Simulation summary

According to DFT-r2SCAN, SrAgO2 [C2/m] has a vibrational free energy at 50 K of 46 meV atom⁻¹, a vibrational free energy at 100 K of 43 meV atom⁻¹, a vibrational free energy at 200 K of 28 meV atom⁻¹, a vibrational free energy at 298 K of 4 meV atom⁻¹, a vibrational free energy at 600 K of -110 meV atom⁻¹ and a vibrational free energy at 1000 K of -319 meV atom⁻¹.

At the DFT-r2SCAN level, ZrTi3N [Pm-3m] shows a vibrational free energy at 50 K of 47 meV atom⁻¹, a vibrational free energy at 100 K of 45 meV atom⁻¹, a vibrational free energy at 200 K of 33 meV atom⁻¹, a vibrational free energy at 298 K of 11 meV atom⁻¹, a vibrational free energy at 600 K of -95 meV atom⁻¹ and a vibrational free energy at 1000 K of -293 meV atom⁻¹.

According to DFT-r2SCAN, Si$_{2}$Zr [Pnma] has a vibrational free energy at 50 K of 47 meV atom⁻¹, a vibrational free energy at 100 K of 46 meV atom⁻¹, a vibrational free energy at 200 K of 35 meV atom⁻¹, a vibrational free energy at 298 K of 15 meV atom⁻¹, a vibrational free energy at 600 K of -85 meV atom⁻¹ and a vibrational free energy at 1000 K of -277 meV atom⁻¹.

At the DFT-r2SCAN level, Li$_{6}$O$_{6}$U [R$\bar{3}$m] shows a vibrational free energy at 50 K of 74 meV atom⁻¹, a vibrational free energy at 100 K of 73 meV atom⁻¹, a vibrational free energy at 200 K of 67 meV atom⁻¹, a vibrational free energy at 298 K of 54 meV atom⁻¹, a vibrational free energy at 600 K of -19 meV atom⁻¹ and a vibrational free energy at 1000 K of -171 meV atom⁻¹.

At the r2SCAN+U level, CrO$_{4}$Zr [P2/c] shows a vibrational free energy at 50 K of 74 meV atom⁻¹, a vibrational free energy at 100 K of 73 meV atom⁻¹, a vibrational free energy at 200 K of 67 meV atom⁻¹, a vibrational free energy at 298 K of 54 meV atom⁻¹, a vibrational free energy at 600 K of -20 meV atom⁻¹ and a vibrational free energy at 1000 K of -173 meV atom⁻¹.

At the DFT-r2SCAN level, Bi$_{2}$BrO$_{4}$Pr [P4/mmm] shows a vibrational free energy at 50 K of 44 meV atom⁻¹, a vibrational free energy at 100 K of 41 meV atom⁻¹, a vibrational free energy at 200 K of 24 meV atom⁻¹, a vibrational free energy at 298 K of -2 meV atom⁻¹, a vibrational free energy at 600 K of -121 meV atom⁻¹ and a vibrational free energy at 1000 K of -337 meV atom⁻¹.

According to DFT-r2SCAN, BrCs$_{3}$Mo$_{2}$O$_{7}$ [P6$_{3}$/mmc] has a vibrational free energy at 50 K of 51 meV atom⁻¹, a vibrational free energy at 100 K of 45 meV atom⁻¹, a vibrational free energy at 200 K of 23 meV atom⁻¹, a vibrational free energy at 298 K of -8 meV atom⁻¹, a vibrational free energy at 600 K of -143 meV atom⁻¹ and a vibrational free energy at 1000 K of -377 meV atom⁻¹.

At the r2SCAN+rVV10 level, Cl$_{4}$KTl [I4$_{1}$/a] shows a vibrational free energy at 50 K of 23 meV atom⁻¹, a vibrational free energy at 100 K of 15 meV atom⁻¹, a vibrational free energy at 200 K of -13 meV atom⁻¹, a vibrational free energy at 298 K of -53 meV atom⁻¹, a vibrational free energy at 600 K of -217 meV atom⁻¹ and a vibrational free energy at 1000 K of -495 meV atom⁻¹.

At the r2SCAN+rVV10 level, Ba$_{5}$FSb$_{3}$ [I4/mcm] shows a vibrational free energy at 50 K of 15 meV atom⁻¹, a vibrational free energy at 100 K of 6 meV atom⁻¹, a vibrational free energy at 200 K of -27 meV atom⁻¹, a vibrational free energy at 298 K of -72 meV atom⁻¹, a vibrational free energy at 600 K of -254 meV atom⁻¹ and a vibrational free energy at 1000 K of -556 meV atom⁻¹.

At the r2SCAN+U level, ordered Sr$_{1.5}$Ca$_{0.5}$MnO$_{4}$ [P4mm] shows a vibrational free energy at 50 K of 59 meV atom⁻¹, a vibrational free energy at 100 K of 58 meV atom⁻¹, a vibrational free energy at 200 K of 48 meV atom⁻¹, a vibrational free energy at 298 K of 31 meV atom⁻¹, a vibrational free energy at 600 K of -60 meV atom⁻¹ and a vibrational free energy at 1000 K of -237 meV atom⁻¹.

At the r2SCAN+U level, Mg$_{14}$O$_{16}$SrV [Pmmm] shows a vibrational free energy at 50 K of 68 meV atom⁻¹, a vibrational free energy at 100 K of 67 meV atom⁻¹, a vibrational free energy at 200 K of 61 meV atom⁻¹, a vibrational free energy at 298 K of 48 meV atom⁻¹, a vibrational free energy at 600 K of -28 meV atom⁻¹ and a vibrational free energy at 1000 K of -185 meV atom⁻¹.

At the DFT-r2SCAN level, Hf$_{5}$Sn$_{4}$ [P6$_{3}$/mcm] shows a vibrational free energy at 50 K of 22 meV atom⁻¹, a vibrational free energy at 100 K of 17 meV atom⁻¹, a vibrational free energy at 200 K of -8 meV atom⁻¹, a vibrational free energy at 298 K of -44 meV atom⁻¹, a vibrational free energy at 600 K of -199 meV atom⁻¹ and a vibrational free energy at 1000 K of -465 meV atom⁻¹.

According to r2SCAN+rVV10, ordered MgTe$_{0.5}$S$_{0.5}$ [R3m] has a vibrational free energy at 50 K of 36 meV atom⁻¹, a vibrational free energy at 100 K of 32 meV atom⁻¹, a vibrational free energy at 200 K of 14 meV atom⁻¹, a vibrational free energy at 298 K of -14 meV atom⁻¹, a vibrational free energy at 600 K of -141 meV atom⁻¹ and a vibrational free energy at 1000 K of -370 meV atom⁻¹.

According to DFT-r2SCAN, BaAsF5 [Pbcm] has a vibrational free energy at 50 K of 42 meV atom⁻¹, a vibrational free energy at 100 K of 38 meV atom⁻¹, a vibrational free energy at 200 K of 21 meV atom⁻¹, a vibrational free energy at 298 K of -6 meV atom⁻¹, a vibrational free energy at 600 K of -128 meV atom⁻¹ and a vibrational free energy at 1000 K of -349 meV atom⁻¹.

At the r2SCAN+rVV10 level, Cs$_{2}$S$_{10}$Sb$_{2}$Sn$_{3}$ [P2$_{1}$/c] shows a vibrational free energy at 50 K of 32 meV atom⁻¹, a vibrational free energy at 100 K of 26 meV atom⁻¹, a vibrational free energy at 200 K of 4 meV atom⁻¹, a vibrational free energy at 298 K of -29 meV atom⁻¹, a vibrational free energy at 600 K of -171 meV atom⁻¹ and a vibrational free energy at 1000 K of -419 meV atom⁻¹.

At the DFT-r2SCAN level, AlIrY [Pnma] shows a vibrational free energy at 50 K of 30 meV atom⁻¹, a vibrational free energy at 100 K of 26 meV atom⁻¹, a vibrational free energy at 200 K of 6 meV atom⁻¹, a vibrational free energy at 298 K of -24 meV atom⁻¹, a vibrational free energy at 600 K of -161 meV atom⁻¹ and a vibrational free energy at 1000 K of -402 meV atom⁻¹.

According to r2SCAN+rVV10, AgSSb [Pnma] has a vibrational free energy at 50 K of 24 meV atom⁻¹, a vibrational free energy at 100 K of 16 meV atom⁻¹, a vibrational free energy at 200 K of -12 meV atom⁻¹, a vibrational free energy at 298 K of -51 meV atom⁻¹, a vibrational free energy at 600 K of -215 meV atom⁻¹ and a vibrational free energy at 1000 K of -492 meV atom⁻¹.

At the DFT-r2SCAN level, CuMnSTe [R3m] shows a vibrational free energy at 50 K of 29 meV atom⁻¹, a vibrational free energy at 100 K of 23 meV atom⁻¹, a vibrational free energy at 200 K of 1 meV atom⁻¹, a vibrational free energy at 298 K of -33 meV atom⁻¹, a vibrational free energy at 600 K of -178 meV atom⁻¹ and a vibrational free energy at 1000 K of -430 meV atom⁻¹.

According to DFT-r2SCAN, MnS$_{14}$Sn$_{2}$Y$_{6}$ [P3] has a vibrational free energy at 50 K of 36 meV atom⁻¹, a vibrational free energy at 100 K of 33 meV atom⁻¹, a vibrational free energy at 200 K of 16 meV atom⁻¹, a vibrational free energy at 298 K of -11 meV atom⁻¹, a vibrational free energy at 600 K of -136 meV atom⁻¹ and a vibrational free energy at 1000 K of -361 meV atom⁻¹.

According to r2SCAN+rVV10, AlCuHg$_{2}$Se$_{4}$ [I$\bar{4}$] has a vibrational free energy at 50 K of 25 meV atom⁻¹, a vibrational free energy at 100 K of 18 meV atom⁻¹, a vibrational free energy at 200 K of -9 meV atom⁻¹, a vibrational free energy at 298 K of -47 meV atom⁻¹, a vibrational free energy at 600 K of -207 meV atom⁻¹ and a vibrational free energy at 1000 K of -478 meV atom⁻¹.

According to r2SCAN+rVV10, PdRb$_{2}$Te$_{2}$ [Immm] has a vibrational free energy at 50 K of 16 meV atom⁻¹, a vibrational free energy at 100 K of 7 meV atom⁻¹, a vibrational free energy at 200 K of -26 meV atom⁻¹, a vibrational free energy at 298 K of -70 meV atom⁻¹, a vibrational free energy at 600 K of -250 meV atom⁻¹ and a vibrational free energy at 1000 K of -550 meV atom⁻¹.

At the r2SCAN+rVV10 level, AlGaMgSe$_{3}$Te [P1] shows a vibrational free energy at 50 K of 33 meV atom⁻¹, a vibrational free energy at 100 K of 28 meV atom⁻¹, a vibrational free energy at 200 K of 8 meV atom⁻¹, a vibrational free energy at 298 K of -23 meV atom⁻¹, a vibrational free energy at 600 K of -160 meV atom⁻¹ and a vibrational free energy at 1000 K of -401 meV atom⁻¹.

According to DFT-r2SCAN, Ca2Al2SiO7 [P21] has a vibrational free energy at 50 K of 83 meV atom⁻¹, a vibrational free energy at 100 K of 82 meV atom⁻¹, a vibrational free energy at 200 K of 74 meV atom⁻¹, a vibrational free energy at 298 K of 60 meV atom⁻¹, a vibrational free energy at 600 K of -15 meV atom⁻¹ and a vibrational free energy at 1000 K of -168 meV atom⁻¹.

According to DFT-r2SCAN, CrCuO$_{3}$SSr$_{2}$ [P4/nmm] has a vibrational free energy at 50 K of 48 meV atom⁻¹, a vibrational free energy at 100 K of 46 meV atom⁻¹, a vibrational free energy at 200 K of 32 meV atom⁻¹, a vibrational free energy at 298 K of 9 meV atom⁻¹, a vibrational free energy at 600 K of -101 meV atom⁻¹ and a vibrational free energy at 1000 K of -304 meV atom⁻¹.

At the r2SCAN+rVV10 level, BiMgSbSr$_{2}$ [Cmc2$_{1}$] shows a vibrational free energy at 50 K of 20 meV atom⁻¹, a vibrational free energy at 100 K of 13 meV atom⁻¹, a vibrational free energy at 200 K of -15 meV atom⁻¹, a vibrational free energy at 298 K of -54 meV atom⁻¹, a vibrational free energy at 600 K of -219 meV atom⁻¹ and a vibrational free energy at 1000 K of -498 meV atom⁻¹.

At the r2SCAN+rVV10 level, LiBC2O4F2·2H2O [P21/c] shows a vibrational free energy at 50 K of 158 meV atom⁻¹, a vibrational free energy at 100 K of 157 meV atom⁻¹, a vibrational free energy at 200 K of 149 meV atom⁻¹, a vibrational free energy at 298 K of 136 meV atom⁻¹, a vibrational free energy at 600 K of 71 meV atom⁻¹ and a vibrational free energy at 1000 K of -60 meV atom⁻¹.

At the DFT-r2SCAN level, Bi$_{2}$BrO$_{4}$Y [P4/mmm] shows a vibrational free energy at 50 K of 47 meV atom⁻¹, a vibrational free energy at 100 K of 44 meV atom⁻¹, a vibrational free energy at 200 K of 28 meV atom⁻¹, a vibrational free energy at 298 K of 4 meV atom⁻¹, a vibrational free energy at 600 K of -111 meV atom⁻¹ and a vibrational free energy at 1000 K of -320 meV atom⁻¹.

At the r2SCAN+rVV10 level, Cs$_{4}$O$_{4}$Ru [C2/m] shows a vibrational free energy at 50 K of 37 meV atom⁻¹, a vibrational free energy at 100 K of 30 meV atom⁻¹, a vibrational free energy at 200 K of 7 meV atom⁻¹, a vibrational free energy at 298 K of -27 meV atom⁻¹, a vibrational free energy at 600 K of -171 meV atom⁻¹ and a vibrational free energy at 1000 K of -420 meV atom⁻¹.

At the DFT-r2SCAN level, NaEr(SO4)2 [P21/m] shows a vibrational free energy at 50 K of 90 meV atom⁻¹, a vibrational free energy at 100 K of 88 meV atom⁻¹, a vibrational free energy at 200 K of 78 meV atom⁻¹, a vibrational free energy at 298 K of 62 meV atom⁻¹, a vibrational free energy at 600 K of -20 meV atom⁻¹ and a vibrational free energy at 1000 K of -180 meV atom⁻¹.

According to DFT-r2SCAN, O$_{3}$RuY [Pnma] has a vibrational free energy at 50 K of 64 meV atom⁻¹, a vibrational free energy at 100 K of 63 meV atom⁻¹, a vibrational free energy at 200 K of 55 meV atom⁻¹, a vibrational free energy at 298 K of 39 meV atom⁻¹, a vibrational free energy at 600 K of -47 meV atom⁻¹ and a vibrational free energy at 1000 K of -216 meV atom⁻¹.

According to r2SCAN+rVV10, Cs$_{3}$Na$_{2}$P$_{3}$Sn [Cmce] has a vibrational free energy at 50 K of 24 meV atom⁻¹, a vibrational free energy at 100 K of 18 meV atom⁻¹, a vibrational free energy at 200 K of -8 meV atom⁻¹, a vibrational free energy at 298 K of -45 meV atom⁻¹, a vibrational free energy at 600 K of -202 meV atom⁻¹ and a vibrational free energy at 1000 K of -470 meV atom⁻¹.

According to DFT-r2SCAN, Ca$_{5}$O$_{6}$Sr [C2/m] has a vibrational free energy at 50 K of 52 meV atom⁻¹, a vibrational free energy at 100 K of 51 meV atom⁻¹, a vibrational free energy at 200 K of 42 meV atom⁻¹, a vibrational free energy at 298 K of 24 meV atom⁻¹, a vibrational free energy at 600 K of -70 meV atom⁻¹ and a vibrational free energy at 1000 K of -252 meV atom⁻¹.